Q: What does HSE06 + SOC give for AgHg2BSe4 (I-4)?
A: The Sa (undoped, 300 K) is -719 μV/K, the Sa (undoped, 600 K) is -421 μV/K, the Sa (undoped, 900 K) is -280 μV/K, the thermoelectric power of the undoped crystal parallel to the c axis at room temperature is -714 μV/K, the thermoelectric power of the undoped crystal parallel to the c axis at 600 K is -362 μV/K and the thermoelectric power of the undoped crystal parallel to the c axis at 900 K is -240 μV/K.

Task: estimate the HSE06 + SOC result for hole-type charge carriers in Cd3SiO5 (tricadmium silicate) (P4/nmm).
Answer: thermopower at 600 K for a doping level of 1e+18 cm⁻³ 783 μV/K, thermopower at 600 K for a doping level of 1e+19 cm⁻³ 585 μV/K, thermopower at 600 K for a doping level of 1e+20 cm⁻³ 389 μV/K and thermopower at 600 K for a doping level of 1e+21 cm⁻³ 204 μV/K